We ran r2SCAN meta-GGA on Pd₁₃Hg₃ [I4/mmm, No. 139] and found that its average volume per atom is 16 Å3/atom.

We ran r2SCAN meta-GGA on Cu3BS4 [I-42m] and found that its bulk modulus B0 is 103 GPa.

We ran r2SCAN meta-GGA on Sm₂Ru [Pnma, No. 62] and found that its bulk modulus B0 is 68 GPa.

When CdGa6Te10 [C2] is calculated with HSE06 hybrid DFT, the computed smallest valence-to-conduction band separation at the same k-point is 1.46 eV.